When YCo4Sn3Sb9 (Cm) is calculated with r2SCAN+rVV10, the formation energy is -0.21 eV/atom.

We ran r²SCAN on trigonal YCa3O4 (No. 162) and found that its formation energy is -3.09 eV/atom.

We ran r2SCAN+rVV10 on orthorhombic TiOBrF (No. 63) and found that its formation energy is -2.84 eV/atom.

We ran r2SCAN+U on monoclinic Ni4CuO5 (No. 12) and found that its formation energy is -1.11 eV/atom.